{"formula": "Ge3 N2 O3", "sg": "Cmcm, #63", "xc": "GGA-PBEsol", "remark": "doubtful", "directionally averaged hole effective mass (harmonic mean) [m_0]": 0.825}
{"formula": "ordered MgS0.2Se0.8", "sg": "R3m, #160", "xc": "r²SCAN", "directionally averaged hole effective mass (harmonic mean) [m_0]": 0.712}